First-principles data

α-CW2 (P-3m1) by DFT-r2SCAN → mass per unit volume 16.82 g/cc, mean nearest-neighbor separation 2.120 Å, lattice parameter a 3.050 Å, c-axis length 4.652 Å, mean distance between the tungsten site and the 3 closest atoms 2.120 Å; vs expt.: density 17.34 g/cm³ (Mo2C type, x-ray), a = 2.98, c = 4.71 Å (Cd(OH)2 type, electron diffraction)
K3NaAg2SbBi (Imm2) by DFT-HSE06 → mass per unit volume 4.225 g/cc, mean nearest-neighbor separation 3.124 Å, lattice parameter a 10.38 Å, unit-cell parameter b 12.45 Å, c-axis length 8.354 Å
Pd8Pb2Bi (C2/m) by DFT-r2SCAN → mass per unit volume 12.68 g/cc, mean nearest-neighbor separation 2.764 Å, lattice parameter a 15.09 Å, unit-cell parameter b 4.164 Å, c-axis length 6.472 Å, interaxial angle β in the conventional cell 108.2 °
TiRuP2O8 (Amm2) by DFT-r2SCAN → mass per unit volume 3.084 g/cc, mean nearest-neighbor separation 1.678 Å, lattice parameter a 6.269 Å, unit-cell parameter b 3.714 Å, c-axis length 15.68 Å, mean distance between the phosphorus site and the 6 closest atoms 2.467 Å
PtIr3Ge2 (P-6m2) by DFT-r2SCAN → mass per unit volume 17.37 g/cc, mean nearest-neighbor separation 2.559 Å, lattice parameter a 4.252 Å, c-axis length 5.598 Å, d_avg (Ir site to first-shell neighbours) 2.792 Å
SrCaCo4As4 (I422) by DFT-r2SCAN → mass per unit volume 6.683 g/cc, mean nearest-neighbor separation 2.355 Å, lattice parameter a 7.605 Å, c-axis length 5.699 Å, mean distance between the arsenic site and the 3 closest atoms 2.248 Å
Ta4V3CrFe4 (P2/m) by DFT-r2SCAN → mass per unit volume 11.84 g/cc, mean nearest-neighbor separation 2.525 Å, lattice parameter a 4.773 Å, unit-cell parameter b 5.017 Å, c-axis length 6.748 Å, interaxial angle β in the conventional cell 90.57 °
CaTaO3 (I4/mcm) by DFT-r2SCAN → mass per unit volume 7.198 g/cc, mean nearest-neighbor separation 2.115 Å, lattice parameter a 5.547 Å, c-axis length 8.068 Å, mean distance between the calcium site and the 12 closest atoms 2.814 Å
C6H4F4Br2P2 (P-1) by HSE06+D3 → mass per unit volume 2.113 g/cc, mean nearest-neighbor separation 1.337 Å, lattice parameter a 6.047 Å, unit-cell parameter b 6.576 Å, c-axis length 8.726 Å, mean distance between the phosphorus site and the 2 closest atoms 1.724 Å
SnF4 (C2/c) by r²SCAN+D3(BJ) → mass per unit volume 5.918 g/cc, mean nearest-neighbor separation 2.014 Å, lattice parameter a 6.583 Å, unit-cell parameter b 4.868 Å, c-axis length 6.835 Å, interaxial angle β in the conventional cell 93.82 °; vs expt.: SnF4 (I4/mmm): density 4.78 g/cm³ (292 K)
La5Bi3 (P63/mcm) by DFT-PBEsol → mass per unit volume 8.312 g/cc, mean nearest-neighbor separation 3.267 Å, lattice parameter a 9.602 Å, c-axis length 6.613 Å, mean distance between the bismuth site and the 9 closest atoms 3.411 Å
Cd2Hf7O16 (R-3) by DFT-r2SCAN → mass per unit volume 9.519 g/cc, mean nearest-neighbor separation 2.075 Å, lattice parameter a 6.299 Å, c-axis length 26.36 Å, mean distance between the cadmium site and the 8 closest atoms 2.523 Å
Ti3C (Pnma) by DFT-r2SCAN → mass per unit volume 4.840 g/cc, mean nearest-neighbor separation 2.213 Å, lattice parameter a 5.645 Å, unit-cell parameter b 7.395 Å, c-axis length 5.116 Å, mean distance between the titanium site and the 2 closest atoms 2.250 Å
CrNi3Se2S2 (Cmm2) by DFT-PBEsol → mass per unit volume 5.276 g/cc, mean nearest-neighbor separation 2.192 Å, lattice parameter a 7.322 Å, unit-cell parameter b 7.421 Å, c-axis length 5.214 Å, mean distance between the chromium site and the 10 closest atoms 2.452 Å
YPt2NiGa4 (R-3m) by DFT-r2SCAN → mass per unit volume 10.34 g/cc, mean nearest-neighbor separation 2.588 Å, lattice parameter a 4.201 Å, c-axis length 25.73 Å, mean distance between the platinum site and the 10 closest atoms 2.736 Å
CePt4In (F-43m), +2% equibiaxial strain in (001) by DFT-r2SCAN → mass per unit volume 15.27 g/cc, mean nearest-neighbor separation 2.822 Å, minimum first-shell distance around Ce 3.119 Å, first-shell Ce bond distance (max.) 3.320 Å, ε⊥ (normal to the (001) plane) -2.262 %
B2 PdCu (Pm-3m) by DFT-r2SCAN (remark: doubtful) → mass per unit volume 10.66 g/cc
SnHg5S6 (P2/m) by DFT-r2SCAN → mass per unit volume 8.481 g/cc, mean nearest-neighbor separation 2.733 Å, lattice parameter a 6.816 Å, unit-cell parameter b 3.923 Å, c-axis length 9.622 Å, interaxial angle β in the conventional cell 90.02 °
Zr2CN (C2/m) by DFT-r2SCAN → mass per unit volume 6.878 g/cc, mean nearest-neighbor separation 2.309 Å, lattice parameter a 10.91 Å, unit-cell parameter b 3.290 Å, c-axis length 5.696 Å, interaxial angle β in the conventional cell 100.0 °
FeCo7 (Fmmm) by DFT-r2SCAN → mass per unit volume 8.894 g/cc, mean nearest-neighbor separation 2.470 Å, lattice parameter a 4.980 Å, unit-cell parameter b 7.035 Å, c-axis length 9.984 Å, d_min(Co–any atom) 2.465 Å
CrIn (Fd-3m) by DFT-r2SCAN → mass per unit volume 7.249 g/cc, mean nearest-neighbor separation 2.917 Å, lattice parameter a 6.736 Å, mean distance between the indium site and the 8 closest atoms 2.917 Å
RhSi2 (Fm-3m) by DFT-r2SCAN → mass per unit volume 5.878 g/cc, mean nearest-neighbor separation 2.444 Å, lattice parameter a 5.644 Å, mean distance between the silicon site and the 4 closest atoms 2.444 Å
MgNSe3 (R-3) by r²SCAN+D3(BJ) → mass per unit volume 4.566 g/cc, mean nearest-neighbor separation 2.033 Å, lattice parameter a 6.002 Å, c-axis length 19.25 Å, mean distance between the nitrogen site and the 4 closest atoms 2.077 Å
ZnSn4Se5 (R-3m) by DFT-r2SCAN → mass per unit volume 6.093 g/cc, mean nearest-neighbor separation 2.921 Å, lattice parameter a 4.160 Å, c-axis length 51.01 Å, mean distance between the zinc site and the 6 closest atoms 2.771 Å